*MoO2Cl2 → *MoOCl2 + *O on Mo(110) predosed with silicon to 10.7 atoms nm⁻², 1.12 nm² of surface per periodic cell
functional: harmonic transition-state theory on RPBE//rev-vdW-DF2
remark: an adsorbed state may be short-lived; the barrier may be too high, as the path starts above the reactants' lowest state; the saddle has no imaginary mode on a rigid slab; the surface itself rearranges; may be too fast, as any rise to the separated fragments isn't counted
log10(kf/s⁻¹) at 200 °C: 6.5
log10(kf/s⁻¹) at 300 °C: 7.6
log10(kf/s⁻¹) at 400 °C: 8.3

N–Si bond scission of SiN* to N* + Si* over Ir(111)
functional: harmonic transition-state theory on optB88-vdW//rev-vdW-DF2
remark: the same calculation in rev-vdW-DF2 missed its lab check on barriers
log10(kf/s⁻¹) at 200 °C: 10.1
log10(kf/s⁻¹) at 300 °C: 10.5
log10(kf/s⁻¹) at 400 °C: 10.8
300 °C reverse rate constant per site at unit coverages, log10(k/s⁻¹): 5.8

CCHN(a) → CHC(a) + N(a) on NiAl(110)-Al/Ni
functional: harmonic transition-state theory on r2SCAN+rVV10//rev-vdW-DF2
remark: the same calculation in rev-vdW-DF2 missed its lab check on barriers
log10(kf/s⁻¹) at 200 °C: 0.2
log10(kf/s⁻¹) at 300 °C: 2.6
log10(kf/s⁻¹) at 400 °C: 4.2
300 °C reverse rate constant per site at unit coverages, log10(k/s⁻¹): -0.6

CH2NH* → CH2* + NH* on Al-terminated RuAl(100)
functional: harmonic transition-state theory on rev-vdW-DF2
remark: this method missed its lab check on barriers
log10(kf/s⁻¹) at 200 °C: -0.2
log10(kf/s⁻¹) at 300 °C: 2.3
log10(kf/s⁻¹) at 400 °C: 4.0
300 °C reverse rate constant per site at unit coverages, log10(k/s⁻¹): 2.7
log10 of the reactive sticking coefficient at 300 °C: -0.6

surface step Co(CH2CHCH2)(CO)3* + H* ⟶ Co(CO)3* + CH3CHCH2* on CoSi2(111) terminated by Si
functional: harmonic transition-state theory on optB88-vdW//rev-vdW-DF2
remark: the same calculation in rev-vdW-DF2 missed its lab check on barriers; an adsorbed state has a lower form, perhaps behind a barrier; the path may rise further; a lower path, on which other bonds change too, may exist; only an estimate, as no saddle converged
log₁₀(k1/s⁻¹), forward step, per site with θ = 1 for each adsorbed reactant, T = 200 °C: 2.9
log₁₀(k1/s⁻¹), forward step, per site with θ = 1 for each adsorbed reactant, T = 300 °C: 4.6
log₁₀(k1/s⁻¹), forward step, per site with θ = 1 for each adsorbed reactant, T = 400 °C: 5.8

reaction Rh(cod)* + O* → Rh(cyclo[CH2CH2CHCHCH2CHCHCH])* + OH* on Rh(211), cod: 1,5-cyclooctadiene
functional: harmonic transition-state theory on r2SCAN+rVV10//rev-vdW-DF2
remark: the same calculation in rev-vdW-DF2 missed its lab check on barriers; the slab's lower magnetic state isn't used
log₁₀(k1/s⁻¹), forward step, per site with θ = 1 for each adsorbed reactant, T = 200 °C: 1.7
log₁₀(k1/s⁻¹), forward step, per site with θ = 1 for each adsorbed reactant, T = 300 °C: 3.7
log₁₀(k1/s⁻¹), forward step, per site with θ = 1 for each adsorbed reactant, T = 400 °C: 5.0
300 °C reverse rate constant per site at unit coverages, log10(k/s⁻¹): -0.1

splitting of chemisorbed CH3N(CH2)CCH2 into adsorbed CH2CN(CH2)CH2 and a hydrogen adatom on Si-terminated NiSi2(111)
functional: harmonic transition-state theory on r2SCAN+rVV10//rev-vdW-DF2
remark: the same calculation in rev-vdW-DF2 missed its lab check on barriers; the barrier may be too low, as DFT didn't follow the whole path
log10(kf/s⁻¹) at 200 °C: 4.2
log10(kf/s⁻¹) at 300 °C: 5.6
log10(kf/s⁻¹) at 400 °C: 6.6
300 °C reverse rate constant per site at unit coverages, log10(k/s⁻¹): 5.7

the reaction Ru(CH2C(CH)CH2)* → Ru* + CH2C(CH)CH2* on Ru(10-11)
functional: harmonic transition-state theory on RPBE//rev-vdW-DF2
remark: the saddle is mainly another motion than the bond's breaking
log10(kf/s⁻¹) at 200 °C: 3.4
log10(kf/s⁻¹) at 300 °C: 5.1
log10(kf/s⁻¹) at 400 °C: 6.3
300 °C reverse rate constant per site at unit coverages, log10(k/s⁻¹): 5.8

AlClI2(a) → AlClI(a) + I(a) on Al3Sc(111)-Al/Sc
functional: harmonic transition-state theory on RPBE//rev-vdW-DF2
log10(kf/s⁻¹) at 200 °C: 12.5
log10(kf/s⁻¹) at 300 °C: 12.6
log10(kf/s⁻¹) at 400 °C: 12.6
300 °C reverse rate constant per site at unit coverages, log10(k/s⁻¹): 10.0
log10 of the reactive sticking coefficient at 300 °C: 0.0

the reaction CCHCHCO* → CCHCHC* + O* on Ni(111)
functional: harmonic transition-state theory on optB88-vdW//rev-vdW-DF2
remark: the same calculation in rev-vdW-DF2 missed its lab check on barriers
log10(kf/s⁻¹) at 200 °C: 1.0
log10(kf/s⁻¹) at 300 °C: 3.1
log10(kf/s⁻¹) at 400 °C: 4.5
300 °C reverse rate constant per site at unit coverages, log10(k/s⁻¹): 2.2

reaction CH3C(CH)NC(CH3)NC(CH2)CH2* + O* → CH3C(C)NC(CH3)NC(CH2)CH2* + OH* on the Cu(111) surface
functional: harmonic transition-state theory on RPBE//rev-vdW-DF2
log₁₀(k1/s⁻¹), forward step, per site with θ = 1 for each adsorbed reactant, T = 200 °C: -1.4
log₁₀(k1/s⁻¹), forward step, per site with θ = 1 for each adsorbed reactant, T = 300 °C: 1.2
log₁₀(k1/s⁻¹), forward step, per site with θ = 1 for each adsorbed reactant, T = 400 °C: 3.0
300 °C reverse rate constant per site at unit coverages, log10(k/s⁻¹): 6.2

the reaction BBB* → B2* + B* on Ni-terminated δ-Ni2Si(100) (axes b < a < c)
functional: harmonic transition-state theory on rev-vdW-DF2
remark: this method missed its lab check on barriers; the saddle has no imaginary mode on a rigid slab; the surface itself rearranges
log10(kf/s⁻¹) at 200 °C: 5.9
log10(kf/s⁻¹) at 300 °C: 7.1
log10(kf/s⁻¹) at 400 °C: 8.0
300 °C reverse rate constant per site at unit coverages, log10(k/s⁻¹): 12.0

the reaction CH3N(C)CH2CH2N(C)CH2* → CH3N(C)CH2CH2NC* + CH2* on Al/Co-terminated CoAl(110)
functional: harmonic transition-state theory on r2SCAN+rVV10//rev-vdW-DF2
remark: the same calculation in rev-vdW-DF2 missed its lab check on barriers; the energy of spin polarization is rev-vdW-DF2's; the slab's lower magnetic state isn't used
log10(kf/s⁻¹) at 200 °C: 4.4
log10(kf/s⁻¹) at 300 °C: 5.9
log10(kf/s⁻¹) at 400 °C: 7.0
300 °C reverse rate constant per site at unit coverages, log10(k/s⁻¹): -2.4

reaction Ir(EtCp)(cod)* → Ir(cyclo[C(CHCH3)CHCHCHCH])(cod)* + H* on Si-terminated IrSi(011) (axes b < a < c), cod: 1,5-cyclooctadiene
functional: harmonic transition-state theory on rev-vdW-DF2
remark: this method missed its lab check on barriers; the barrier may be too low, as DFT didn't follow the whole path; the barrier may be far too high, as the path may not begin at the reactant's lowest pose
log10(kf/s⁻¹) at 200 °C: 3.6
log10(kf/s⁻¹) at 300 °C: 5.3
log10(kf/s⁻¹) at 400 °C: 6.4
300 °C reverse rate constant per site at unit coverages, log10(k/s⁻¹): -5.5
log10 of the reactive sticking coefficient at 300 °C: -1.9

the reaction SiBrI2* → SiBrI* + I* on Si-terminated hexagonal MoSi2(10-11)
functional: harmonic transition-state theory on r2SCAN+rVV10//rev-vdW-DF2
remark: the same calculation in rev-vdW-DF2 missed its lab check on barriers; the surface itself rearranges
log10(kf/s⁻¹) at 200 °C: 11.5
log10(kf/s⁻¹) at 300 °C: 11.8
log10(kf/s⁻¹) at 400 °C: 11.9
300 °C reverse rate constant per site at unit coverages, log10(k/s⁻¹): 3.0

cleavage of the Al–CH3CH(CH2)CH3 bond in adsorbed Al(CH3CH(CH2)CH3)F2, yielding AlF2* + CH3CH(CH2)CH3*, on Al/Rh-terminated RhAl(110)
functional: harmonic transition-state theory on RPBE//rev-vdW-DF2
log10(kf/s⁻¹) at 200 °C: 5.9
log10(kf/s⁻¹) at 300 °C: 7.1
log10(kf/s⁻¹) at 400 °C: 8.0
300 °C reverse rate constant per site at unit coverages, log10(k/s⁻¹): 8.1
log10 of the reactive sticking coefficient at 300 °C: -3.0